| crystal | symmetry | theory | remark | result |
|---|---|---|---|---|
| Ca3VN3(001) (Cmcm)/AlInP2(100) (P-4m2) [zincblende (110)] heterojunction | - | r²SCAN+rVV10 with HSE06 band edges | - | valence band step from AlInP2 to Ca3VN3 0.188 eV; conduction band step from AlInP2 to Ca3VN3 -0.0918 eV |
| Xe(111) (Fm-3m)/Ba4Sb2O(001) (I4/mmm) heterojunction | - | r²SCAN+rVV10 with HSE06 band edges | - | valence band step from Ba4Sb2O to Xe -4.75 eV; conduction band step from Ba4Sb2O to Xe 1.26 eV |
| LuSi on Si(001) | - | r2SCAN | - | interface energy 1.15 J/m2 |
| I4/mmm SnF4(001) on Pbam PbZrO3(100), fit 2 | - | r²SCAN+rVV10 | - | work of separation per unit area 0.494 J/m2; shortest interfacial contact distance 2.36 Å; interface dipole potential step ΔV 2.22 eV |
| PbF2(111) (Fm-3m) with a CrGeTe3(0001) (R-3) overlayer | - | r²SCAN+rVV10 | - | work of separation per unit area 0.311 J/m2; shortest interfacial contact distance 3.13 Å; interface dipole potential step ΔV -0.156 eV |
| W(110) (Im-3m) with a BaMoO3(110) (Pm-3m) overlayer, fit 3 | - | r²SCAN+rVV10 | - | work of separation per unit area 2.46 J/m2; shortest interfacial contact distance 1.99 Å; V_CPD -1.21 eV |
| ScTaO4(11-1) (P2/c) with a Ca4Bi2O(001) (I4/mmm) overlayer | - | r²SCAN+rVV10 | - | work of separation per unit area 0.771 J/m2; shortest interfacial contact distance 2.20 Å; interface dipole potential step ΔV -0.158 eV |
| Au(100) (Fm-3m) on top of NaMgAs(001) (P4/nmm) | - | r²SCAN+rVV10 with HSE06 band edges | this method failed a lab check: a barrier's change between two metals on one substrate | electron barrier height 0.528 eV; hole barrier height 1.23 eV |
| Mg2Sn(111) (Fm-3m) with a KNbO3(010) (Amm2) overlayer, fit 3 | - | r²SCAN+rVV10 | - | work of separation per unit area 0.999 J/m2; shortest interfacial contact distance 1.91 Å; interface dipole potential step ΔV 0.542 eV |
| LuNbO4(010) (C2/c) with a Ni2Ge(100) (Pnma) overlayer | - | r²SCAN+rVV10 | this method failed a lab check: work of separation | work of separation per unit area 0.870 J/m2 |
| Fm-3m Pd(100) on P42/mmc PtS(101) | - | r²SCAN+rVV10 | - | shortest interfacial contact distance 2.24 Å; interface dipole potential step ΔV -0.0807 eV |
| RbOs2O6 | Fd-3m | r2SCAN | - | mass density 7.22 g/cc; energy relative to competing phases -27 meV per atom; E_coh 5.12 eV per atom; total DOS at the Fermi energy 0.25 per eV per atom |
| ZrO2(111) (Fm-3m) with a La2BiO2(101) (I4/mmm) overlayer | - | r²SCAN+rVV10 | - | shortest interfacial contact distance 1.92 Å; interface dipole potential step ΔV -1.58 eV |
| RbErS2(10-14) (R-3m) with a CuAl(11-2) (C2/m) overlayer | - | r²SCAN+rVV10 | - | shortest interfacial contact distance 2.30 Å; interface dipole potential step ΔV 1.63 eV |
| (110)-oriented Cu3FeS4 surface | I-42m | r2SCAN | - | specific surface energy 0.63 J/m2 |
| (11-24)-oriented MnFeGa surface | P63/mmc | r2SCAN | - | work function Φ 4.29 eV |